Calculated properties

Br6 Ca1 Pu1 Rb1 in P-31c, No. 163 / r2SCAN+U / net spin moment: 0.56 μ_B/atom
NbFeB2 in Pnma / DFT-r2SCAN / volume dependence of the magnetic moment, ∂ln m/∂ln V: 1.53 / bulk modulus (K): 255 GPa
Nb6 Ta1 W1 in P4/mmm, No. 123 / DFT-r2SCAN / mean Bader effective charge QB of Ta: -0.24 e / mean Bader effective charge QB of Nb: 0.21 e / mean Bader effective charge QB of W: -1.03 e
H8 Mo1 N2 O4 in C2/m, No. 12 / r2SCAN + SOC / valence-band spin-splitting energy: 0.00 meV / spin-splitting parameter α of the valence band: 0.00 eV Å / spin splitting of the conduction band: 0.00 meV / conduction-band spin-splitting constant α: 0.00 eV Å
TiVGaC in P-6m2 / DFT-r2SCAN / ε1 at 633 nm: 5.7 / imaginary part of the relative permittivity at 633 nm: 19
Rb2Pb2O3 in I213 / r2SCAN shifted to the HSE06 gap + SOC / direct absorption coefficient at 589 nm: 1.5 per μm / maximum theoretical PV efficiency for a 0.5-micrometer-thick absorber (direct absorption only): 21.0 %
La2GeTe in R-3m / r2SCAN+rVV10 / mean Bader effective charge QB of La: 1.58 e / mean Bader effective charge QB of Ge: -1.86 e / mean Bader effective charge QB of Te: -1.30 e
AgCuGaF6 in C2/c / DFT-r2SCAN / bulk elastic modulus: 52 GPa
Al4 Co5 Mg1 in P4/mmm, No. 123 / DFT-r2SCAN / n(Co 3d) per atom summed over filled states: 8.1 / mean energy of the filled cobalt 3d states measured from the Fermi level: -1.67 eV / n(Al 3p) per atom summed over filled states: 2.4 / mean energy of the filled aluminum 3p states measured from the Fermi level: -4.14 eV
Ca1 Ga6 Te10 in C2, No. 5 / r2SCAN+rVV10 / n(Ga 4s) per atom summed over filled states: 1.2 / gallium 4s band centre (filled states only, valence band top at zero): -6.95 eV / n(Ga 4p) per atom summed over filled states: 1.9 / n(Te 5s) per atom summed over filled states: 1.7 / tellurium 5s band centre (filled states only, valence band top at zero): -10.81 eV / n(Te 5p) per atom summed over filled states: 4.3
Zn2Ga5Al2 in Ima2 / DFT-r2SCAN / R at λ = 450 nm: 84 % / R at λ = 550 nm: 83 % / R at λ = 633 nm: 83 % / R at λ = 650 nm: 83 %
Co1 Mn2 in Pnma, No. 62 / DFT-r2SCAN / resistivity × MFP, worst axis: 25.0 ×10⁻¹⁶ Ω m²